Task: estimate the r²SCAN result for trigonal YCu3O6H6Cl3 (P-3m1).
Answer: log moment slope with log volume 0.01 and hydrostatic bulk modulus 65.3 GPa

Task: estimate the r²SCAN result for Nb6FeIr (Pm-3).
Answer: log moment slope with log volume 1.41 and hydrostatic bulk modulus 203 GPa

Task: estimate the r²SCAN result for Hf2VAl (P4/mmm).
Answer: log moment slope with log volume 1.05 and hydrostatic bulk modulus 121 GPa

Q: What does r²SCAN give for tetragonal TiScGe (P4/nmm)?
A: The log moment slope with log volume is 1.12 and the hydrostatic bulk modulus is 103 GPa.

Q: What does r²SCAN give for monoclinic InTi8Sb2 (C2/m)?
A: The log moment slope with log volume is 2.11 and the hydrostatic bulk modulus is 102 GPa.

Task: estimate the r²SCAN result for tetragonal Ga4Cu3CoY2 (P-4m2).
Answer: log moment slope with log volume 0.87 and hydrostatic bulk modulus 104 GPa

Task: estimate the r²SCAN result for orthorhombic AlCr3B4 (Pmmm).
Answer: log moment slope with log volume 4.48 and hydrostatic bulk modulus 221 GPa

Task: estimate the r²SCAN result for Fe8Ge (I4/mmm).
Answer: log moment slope with log volume 0.70 and hydrostatic bulk modulus 150 GPa

Task: estimate the r²SCAN result for hexagonal LaCa6Sr2 (P-6m2).
Answer: log moment slope with log volume 0.09 and hydrostatic bulk modulus 16.1 GPa

Task: estimate the r²SCAN result for rhombohedral ZnV7 (R-3m).
Answer: log moment slope with log volume 25.0 and hydrostatic bulk modulus 130 GPa

Q: What does r²SCAN give for tetragonal AuMo2V3 (P4/mmm)?
A: The log moment slope with log volume is 2.78 and the hydrostatic bulk modulus is 196 GPa.

Task: estimate the r²SCAN result for tetragonal PdCa2SrBa (P4/mmm).
Answer: log moment slope with log volume 0.22 and hydrostatic bulk modulus 22.0 GPa